DFT results

transition-state theory on rev-vdW-DF2//r2SCAN+rVV10 run on methylated amorphous SiO2 (a model of SiOCH), with 2.8 Si-CH3 and 1.4 OH per nm², reaction O-H* + NiCp2 → O-Ni(C5H5)* + CpH (NiCp2 = bis(cyclopentadienyl)nickel), 1.45 nm² cell, gas at 10 Pa (remark: this method missed its lab check on sticking probabilities; one patch of a glass that a learned potential made; the slab may have a lower form) finished: Arrhenius activation energy of the reaction from the adsorbed state (250 °C) = 0.75 eV, log10 of the rate constant of the reaction from the adsorbed state in s⁻¹ (250 °C) = 4.7, log10 of the reaction probability per collision (250 °C) = -7.6
ωB97M-V//r2SCAN+rVV10 run on amorphous HfO2 with 6.7×10¹⁴ OH/cm², reaction O-H* + Mo(PhEt)2 → O-Mo(PhEt)(PhEt·H)* (Mo(PhEt)2 = bis(ethylbenzene)molybdenum), lateral cell area: 1.19 nm² (remark: not checked against measurements; one patch of a glass that a learned potential made) finished: reaction energy (from the separated reactants to the adsorbed products) = -1.01 eV
transition-state theory on r2SCAN+rVV10 run on clean W(110), reaction HfI4 → HfI3* + I* at a full inhibitor layer of (dimethylamino)trimethylsilane (bound by SiMe3(NMe2) → SiC5H14N* + ½ H2; 2.0 per nm²), 1.48 nm² slab cell, gas phase at 10 Pa (remark: not checked against measurements; from a constrained structure, not a true saddle; the inhibitors move aside, over an unknown barrier; the rate leaves out the wait in a deeper state, so may be far too fast; the top may be a constrained point on the way into the layer; with estimated vibrations) finished: log10 of the prefactor of the reaction from the adsorbed state in s⁻¹ (250 °C) = 12.5, log10 of the rate constant of the reaction from the adsorbed state in s⁻¹ (250 °C) = 11.3
transition-state theory on r2SCAN+rVV10 run on clean Cu(111), reaction Ru(EtCp)(NC4H4) → C11H12NRu* + H* (by C-H scission; Ru(EtCp)(NC4H4) = (ethylcyclopentadienyl)(pyrrolyl)ruthenium) at a full inhibitor layer of butanethiol (bound by BuSH → C4H9S* + ½ H2; 6.1 per nm²), less one molecule per cell,, 1.48 nm² slab cell, gas phase at 10 Pa (remark: not checked against measurements; assumes that the H is carried off; with estimated vibrations) finished: log10 of the net rate per site in s⁻¹, ignoring competing reactions (150 °C) = -25.7, log10 of the net rate per site in s⁻¹, ignoring competing reactions (250 °C) = -20.9, log10 of the net rate per site in s⁻¹, ignoring competing reactions (350 °C) = -17.6
transition-state theory on r2SCAN+rVV10 run on clean Ru(0001), reaction Ru(acac)3 → Ru(acac)2* + acac* (Ru(acac)3 = tris(acetylacetonato)ruthenium) at a full inhibitor layer of butanethiol (bound by BuSH → C4H9S* + ½ H2; 5.7 per nm²), 1.57 nm² slab cell, gas phase at 10 Pa (remark: not checked against measurements; a surface atom is drawn up, over an unknown barrier; from a constrained structure, not a true saddle; the final products' energy is unknown; with estimated vibrations) finished: log10 of the net rate per site in s⁻¹, ignoring competing reactions (150 °C) = -80.9, log10 of the net rate per site in s⁻¹, ignoring competing reactions (250 °C) = -66.8, log10 of the net rate per site in s⁻¹, ignoring competing reactions (350 °C) = -57.2
rev-vdW-DF2//r2SCAN+rVV10 run on bare TiN(100), Mo(CO)6 adsorbed on a full inhibitor layer of butyltrihydroxysilane (bound by Si(nBu)(OH)3 → SiC4H11O3* + ½ H2; 5.6 per nm²), less one molecule per cell,, 1.78 nm² cell (remark: not checked against measurements; its electronic state is in doubt) finished: molecular adsorption energy (negative if bound) = -0.51 eV